Simulation summary

Formula & Case & Theory & Remark & log10 D of the defect itself, not weighted by its concentration, in cm²/s at 300 °C along [$\bar{1}$10] \\
\hline
Si adatom on the Si/W-terminated (110) surface of C11b WSi$_{2}$ & ideal, unreconstructed surface & r²SCAN + transition-state theory with r²SCAN vibrations & this method missed its lab check on pure metals' adatoms; this ideal face wouldn't be stable in equilibrium & -8.4 \\